Crystal & Space group & System & Functional & Share of the heat-carrying phonons' scattering that is by four-phonon collisions at 300 K by the Boltzmann equation in PBEsol [%] & Free path beyond which half of the heat is carried at 300 K by the Boltzmann equation in PBEsol [nm] \\
\hline
NbRuAs & F-43m & temperature: 300 & PBEsol & 5 & 58.7 \\
calcite-type indium(III) borate & - & temperature: 300 & PBEsol & 5 & 48.0 \\